V_Ga near the SiO2/GaN interface on the polar faces of GaN, 5.9 Å into the GaN from interface 1 (Ga-face (0001) GaN against SiO2), site bonded to 4 N / HISS (remark: one site in one model; the defect moves or rebonds away from this site; not converged with the cell's size; an unsure charge correction; the same calculation in HSE06 missed its lab check) / Fermi level position above the GaN VBM where the stable charge state changes between +4 and +3: 0.56 eV / Fermi level position above the GaN VBM where the stable charge state changes between +3 and +2: 1.51 eV